Mo2Se3Te (P-6m2), Br substituting for Te, 1 in 6 by vdW-DF-C09 (remark: doubtful) => total spin magnetic moment of the cell 0.213 Bohr magnetons, maximum local spin moment 0.039 Bohr magnetons
FeZrBr6 (C2/m), In substituting for Fe, 1 in 4 by DFT-LDA (remark: doubtful: the moment doesn't fit the electron count, so bands are partly filled on this k-mesh) => total spin magnetic moment of the cell 3.4 Bohr magnetons, maximum local spin moment 3.405 Bohr magnetons